Computed values

At the PBEsol on rescaled r²SCAN geometries level, interstitial B in NbC (space group Fm-3m) (most stable site, B next to 3 C and 1 Nb, B taken from B2H6 with release of H2) (remark: not checked against measurements; the defect's cell may have distorted, which slightly raises its energy) shows an energy of solution ΔE_sol (ZPE not included) of 3.18 eV and a solution energy with zero-point vibrational energy (ZPVE) evaluated at the r2SCAN level of 2.88 eV. According to rev-vdW-DF2, SiF3CH3 on the Si/Ti-terminated C54 TiSi2(131) surface (a < b < c setting) (remark: this method missed its lab check on binding energies) has a harmonic free energy of adsorption at 10 Pa and 200 °C of 0.41 eV, a harmonic free energy of adsorption at 10 Pa and 300 °C of 0.64 eV and a harmonic free energy of adsorption at 10 Pa and 400 °C of 0.87 eV. According to DFT (r2SCAN), an ordered alloy with Y on 1 of 16 Ru sites in Ru (space group P63/mmc) (neutral Ru15Y cell of symmetry P-6m2) (remark: good to about 1 Å³) has a (V_alloy − V_host) per Y atom of 10.0 Å³. At the transition-state theory on r²SCAN+rVV10 level, the reaction Si-N + HBr → Si-Br + H-N of one molecule with one Si-N bond in non-crystalline SiOCN with 11 atom % H (represented by Si40O40N18C10H14) (one 1.75 Å Si–N bond selected for low transition-state and low product energies, attacked Si with 2 O and 2 N neighbours, leaving N with 3 Si neighbours at 125° and 126° to the bond) (remark: not checked against measurements; the glass is a bond-switching model; the highest of 2 saddles; rough, as the saddle's unstable mode wasn't resolved; no tunnelling or back reaction) shows a log₁₀(k0/s⁻¹) at 25 °C, with the zero-point term absorbed into the prefactor k0 of 10.0, an intrinsic rate constant at 400 °C with the molecule in place at the bond (log10 of the value in s⁻¹) of 4.4, a base-10 logarithm of the per-bond reaction rate in s⁻¹ under equilibrium with the gas phase (p = 1 bar, T = 400 °C) of 1.4, a log₁₀(k0/s⁻¹) at 400 °C, with the zero-point term absorbed into the prefactor k0 of 11.0, an intrinsic rate constant at 900 °C with the molecule in place at the bond (log10 of the value in s⁻¹) of 7.5 and a base-10 logarithm of the per-bond reaction rate in s⁻¹ under equilibrium with the gas phase (p = 1 bar, T = 900 °C) of 2.9. According to harmonic transition-state theory on optB88-vdW//rev-vdW-DF2, RuH(PF3)2(ads) → RuH(PF3)(ads) + PF3(ads) on mixed-terminated (Al/Ru) RuAl(110) (remark: the same calculation in rev-vdW-DF2 missed its lab check on barriers) has a log10(kf/s⁻¹) at 200 °C of 9.4, a log10(kf/s⁻¹) at 300 °C of 9.9 and a log10(kf/s⁻¹) at 400 °C of 10.3. According to vdW-DF2, SiH(NMe2)3 adsorbed on bare Cu(100) (0.99 intact molecules per nm²) (remark: the same calculation in r2SCAN+rVV10 missed its lab check) has an adsorption energy (negative if bound) of -0.74 eV. According to HSE06//r²SCAN+rVV10, the reaction H(g) → H(surface) on 4H-SiC(11-20), clean before adsorbing 29.8 H nm⁻² (in-plane supercell area: 1.07 nm2) (remark: r2SCAN+rVV10 missed its lab check on metals; a rebuilt layer, which a real surface needn't reach) has a mean ΔE_rxn from zero up to this coverage of -2.92 eV. According to DFT (r2SCAN), polar orthorhombic ZrO2 (S.G. 29, Pca21), 3.12% O site vacancies, uncompensated (biaxially strained (-2%) (111) film, Zr32O62 cell, single-domain reversal with the polar and non-polar spacer layers swapping roles) (remark: not checked against measurements) has a polarization switching barrier of 32.7 meV per formula unit, an energy difference between the reversed and initial states at fixed dopant positions of 13.6 meV per formula unit and a Psp (half the switching charge along c) of 57.2 μC/cm².